Simulation summary

Calculations on Y2PtAuAl4 (Amm2) with r2SCAN yield a permittivity at 633 nm (ε1) of 2.8 and a permittivity at 633 nm (ε2) of 26.
Calculations on Sr2Ni4Sb3As (P-4m2) with r2SCAN yield a permittivity at 633 nm (ε1) of -3.2 and a permittivity at 633 nm (ε2) of 8.9.
Calculations on Ca3Pd2Bi3 (Cmcm) with r2SCAN+rVV10 yield a permittivity at 633 nm (ε1) of 4.0 and a permittivity at 633 nm (ε2) of 15.
With r2SCAN, we obtain for Mg3Pd2In4 (C2/m) a permittivity at 633 nm (ε1) of -15 and a permittivity at 633 nm (ε2) of 21.
Calculations on Nd6Pd13Zn4 (Im-3m) with r2SCAN yield a permittivity at 633 nm (ε1) of -3.8 and a permittivity at 633 nm (ε2) of 17.
Calculations on W3Mo5 (Cmmm) with r2SCAN yield a permittivity at 633 nm (ε1) of 3.4 and a permittivity at 633 nm (ε2) of 26.
Calculations on Y2Se5 (Cmcm) with r2SCAN+rVV10 yield a permittivity at 633 nm (ε1) of -3.8 and a permittivity at 633 nm (ε2) of 2.1.
With r2SCAN, we obtain for Zr3Co2Ru (P4/mmm) a permittivity at 633 nm (ε1) of 8.4 and a permittivity at 633 nm (ε2) of 20.
Calculations on Cu13Al3 (Amm2) with r2SCAN yield a permittivity at 633 nm (ε1) of -12 and a permittivity at 633 nm (ε2) of 4.5.
Calculations on V6PdPt (Pm-3) with r2SCAN yield a permittivity at 633 nm (ε1) of -12 and a permittivity at 633 nm (ε2) of 38.
Calculations on La2Rh4PdAs3 (P-4m2) with r2SCAN yield a permittivity at 633 nm (ε1) of 0.65 and a permittivity at 633 nm (ε2) of 18.
With r2SCAN, we obtain for Sr2Ag3InGa4 (P-4m2) a permittivity at 633 nm (ε1) of -9.9 and a permittivity at 633 nm (ε2) of 13.